## bare Rh(111), reaction SiMe3(NMe2) → C5H14NSi* + H* (by C-H scission; SiMe3(NMe2) = (dimethylamino)trimethylsilane), 0.99 nm² cell
RPBE//r²SCAN+rVV10 results
remark: r2SCAN+rVV10 missed its lab check on barriers; its electronic state is in doubt; r2SCAN+rVV10's magnetism here may be an artefact
activation barrier from the adsorbed state: 0.65 eV
ΔE‡ relative to the separated reactants: 1.28 eV

## amorphous SiO2 with 4.1 OH per nm², Co(CO)3(NO) adsorbed on a full inhibitor layer of (dimethylamino)trimethylsilane (bound by SiMe3(NMe2) + H* → SiC3H9* + C2H7N; 2.8 per nm²), less one molecule per cell,, 1.45 nm² cell
transition-state theory on HSE06-D3(BJ)//r²SCAN+rVV10 results
remark: not checked against measurements; its electronic state is in doubt; one patch of a glass that a learned potential made; the slab has a lower form; with estimated vibrations
molecular desorption activation energy from the local Arrhenius slope at 250 °C: 0.44 eV
base-10 logarithm of the rate constant for desorption of the intact molecule in s⁻¹ at 150 °C: 11.5
base-10 logarithm of the rate constant for desorption of the intact molecule in s⁻¹ at 250 °C: 12.5